amorphous InGaZnO4, O atom (bonded to 1 In, 2 Ga and 1 Zn; 2.72 Å from the defect) at an O vacancy (charge 0; the missing O was bonded to 2 Ga and 1 Zn; nearest metals Ga at 1.6 Å, Ga at 1.6 Å, Zn at 2.0 Å, Zn at 3.8 Å and In at 3.8 Å) | HSE06 on r²SCAN geometries (remark: such values missed their lab check; a learned potential made the glass) | quadrupole coupling C_Q of ¹⁷O 4.05 MHz